Calculated properties

- Ru$_{4}$EuLaSi$_{4}$ (space group P4/mmm, No. 123): DFT-r2SCAN 4f orbital population per Eu atom (occupied states) 6.7, Eu 4f-band center vs. E$_{F}$ (occupied states) -0.35 eV, 4d orbital population per Ru atom (occupied states) 7.5, Ru 4d-band center vs. E$_{F}$ (occupied states) -2.43 eV, 3p orbital population per Si atom (occupied states) 2.7, Si 3p-band center vs. E$_{F}$ (occupied states) -3.34 eV
- KTi2Cl7 (space group P21/m): r2SCAN+U+rVV10 main component V$_{zz}$ of the EFG tensor at K -0.29 ×10²¹ V/m², electric field gradient asymmetry η at the potassium nucleus 0.71, size of the K NMR quadrupolar coupling C$_{Q}$ 0.419 MHz, highest zero-field quadrupole resonance frequency of the K nuclei 0.227 MHz, main component V$_{zz}$ of the EFG tensor at Ti 5.93 ×10²¹ V/m², electric field gradient asymmetry η at the titanium nucleus 0.05
- Pd(O2)F2 (space group P-1): r2SCAN+rVV10 electron effective mass m* (in-plane) 2.4 m0, electron DOS mass m$_{de}$ 4.1 m0, 300 K effective density of conduction-band states N$_{C}$ 2.1e+20 cm⁻³, E$_{CB2}$ − E$_{CB1}$ 0.34 eV, hole mass 5.3 m0, effective hole mass in the layer plane 4.2 m0
- wurtzite-stannite CdLi$_{2}$GeS$_{4}$: DFT-r2SCAN electron DOS mass m$_{de}$ 0.31 m0, 300 K effective density of conduction-band states N$_{C}$ 4.3e+18 cm⁻³, E$_{CB2}$ − E$_{CB1}$ 0.43 eV, hole mass 1.6 m0, hole DOS effective mass 2.2 m0, effective density of states for holes at room temperature 8.4e+19 cm⁻³
- UBaO$_{4}$ (space group Pbcm, No. 57): DFT-r2SCAN elastic stiffness C11 139 GPa, elastic stiffness C12 63.1 GPa, elastic stiffness C13 76.5 GPa, elastic stiffness C22 185 GPa, elastic stiffness C23 47.0 GPa, elastic stiffness C33 207 GPa
- CaK$_{8}$Se$_{6}$ (space group I$\bar{4}$2m, No. 121): r2SCAN+rVV10 spectral extent of optical hyperbolicity 1.69 eV, ⟨ε$_{2}$^inter⟩ (800–2500 nm) 0.27
- Pd$_{12}$Ti$_{3}$Mg (space group P4/mmm, No. 123): DFT-r2SCAN ρλ along the worst axis 30.2 ×10⁻¹⁶ Ω m²
- Nb4SnC2S (space group P-6m2): DFT-r2SCAN spectral extent of optical hyperbolicity 0.00 eV, ⟨ε$_{2}$^inter⟩ (800–2500 nm) 46
- HfLa$_{2}$Cs$_{2}$Se$_{6}$ (space group C2/m, No. 12): DFT-HSE06 calculated VBM–CBM gap 2.66 eV
- TiSc$_{5}$As$_{6}$ (space group C2/m, No. 12): DFT-r2SCAN (remark: metallic, and in good metals electrons carry most of the heat) ratio of bulk to shear moduli (K/G) 1.51, longitudinal wave velocity 6.03 km s⁻¹, v$_{t}$ 3.58 km s⁻¹, average acoustic velocity 3.96 km s⁻¹, T$_{D}$ 435 K, κ$_{L}$,min 1.0 W/(m·K)
- Ni$_{2}$BaGe$_{2}$ (space group Pnma, No. 62): DFT-r2SCAN bulk modulus B 65 GPa
- ZrCrAl (space group Imma): DFT-r2SCAN average Bader charge of Zr 1.07 e, average Bader charge of Cr -0.57 e, average Bader charge of Al -0.49 e